DFT results

ZrN (zirconium nitride) (space group I4/mmm, tetragonal), carbon on the nitrogen site, doped with 6.25% carbon and biaxially strained by -3% in the (001) plane; LDA; density of electronic states g(E) within roughly 0.4 eV on either side of the Fermi level: 0.298 states/eV per atom
Ga6TeSe3S2 (space group Cm), sheet, 1 layer; PBE+D3(BJ); calculated E$_{gap}$: 2.0 eV
intermetallic Mg$_2$AuAgZn$_2$ (space group P-6m2, hexagonal), cadmium on the zinc site (next to 3 Au), sublattice concentration 1/12; GGA-PBEsol; density of electronic states g(E) within roughly 0.4 eV on either side of the Fermi level: 0.255 states/eV per atom
K$_2$GeAs$_2$ (space group Ibam, orthorhombic), neutral arsenic vacancy, 30-atom host supercell; revPBE+D3(BJ); net spin magnetic moment per cell: 1.001 Bohr magnetons; largest single-site spin moment (m$_{max}$): 0.115 Bohr magnetons
intermetallic Ru$_2$Rh$_3$Co$_3$ (space group P3m1, trigonal); LDA; density of electronic states g(E) within roughly 0.4 eV on either side of the Fermi level: 1.256 states/eV per atom; spin polarization near E$_F$: -16.76 %; largest single-site spin moment (m$_{max}$): 1.833 Bohr magnetons
intermetallic W$_2$IrPt (space group Pmm2, orthorhombic), neutral platinum vacancy, 32-atom host supercell; GGA-PBE; average displacement of first-nearest-neighbor atoms away from the defect site: -0.039 angstrom; largest atomic shift in the host crystal: 0.067 angstrom
Ta$_2$Nb$_2$C$_3$ (tantalum niobium carbide) (space group Cm, monoclinic); r²SCAN; density of electronic states g(E) within roughly 0.4 eV on either side of the Fermi level: 0.303 states/eV per atom
CoNiSi4 (space group Pmmn), (100) surface, 3.8 Å film; LDA; density of electronic states g(E) within roughly 0.2 eV on either side of the Fermi level: 0.457 states/eV per atom
VCoSi (vanadium cobalt silicide) (space group Pnma, orthorhombic); r²SCAN; density of electronic states g(E) within roughly 0.4 eV on either side of the Fermi level: 0.619 states/eV per atom
hcp Ru (space group P6$_3$/mmc, hexagonal), (0001) slab, 8.6 Å thin film; GGA-PBE; surface energy: 2.6 J/m²
SnSi3Ge4 (space group I-42m); GGA-PBEsol; enthalpy of formation: 0.0 eV atom⁻¹
Hf$_4$CN$_3$ (space group Cmmm, orthorhombic); r²SCAN; density of electronic states g(E) within roughly 0.4 eV on either side of the Fermi level: 0.238 states/eV per atom
3R-MoSSe, nanosheet, thickness of 2 layers; PBE+D3(BJ); mean nearest-neighbour distance: 2.446 angstrom; out-of-plane distance between the outermost atoms: 9.457 angstrom; mean interlayer d-spacing: 6.215 angstrom
rhombohedral GeTe, neutral tellurium vacancy, 32-atom host supercell; GGA-PBE; average displacement of first-nearest-neighbor atoms away from the defect site: -0.338 angstrom; largest atomic shift in the host crystal: 0.405 angstrom
MgCd$_2$Zn$_3$S$_3$Se$_3$ (space group P31m, trigonal); GGA-PBE; conduction-band effective mass: 0.14 mₑ
intermetallic W$_3$Mo$_2$ (space group C2/m, monoclinic), (100) slab, 6.5 Å thin film; GGA-PBE; surface energy: 3.5 J/m²
MgGeO$_3$ (space group C2/m, monoclinic), (100) slab, 6.2 Å thin film; RPBE; ionization energy: 7.6 eV
CdPSe$_3$ (space group R-3, rhombohedral), nanosheet, thickness of 2 layers; LAK; calculated lowest direct band-gap energy E$_{dir}$: 2.291 eV
WMoN$_2$ (tungsten molybdenum nitride) (space group Cm, monoclinic); PET-OMat-S (machine-learned potential); enthalpy of formation: -0.4 eV atom⁻¹
Ge$_2$SnSiO$_8$ (space group P1, triclinic); GGA-PBEsol; enthalpy of formation: -1.9 eV atom⁻¹
HfZrS4 (space group C2/m), sheet, 1 layer; optB88-vdW; electron affinity: 5.6 eV
intermetallic YGa$_2$, (11-20) slab, with a thickness of about 13 Å; GGA-PBE; work function φ: 4.3 eV
Ga3AlN2As2 (space group P3m1), Sn substituting for Al, 1 in 4; GGA-PBE; density of electronic states g(E) within roughly 0.4 eV on either side of the Fermi level: 0.133 states/eV per atom
SnS (tin sulfide) (space group Pnma, orthorhombic), (110) slab, 5.6 Å thin film; GGA-PBEsol; electron affinity: 4.3 eV; vs experiment: SnS (Pnma): electron affinity 3.65 eV (single crystal, 300 K, XPS and IPES)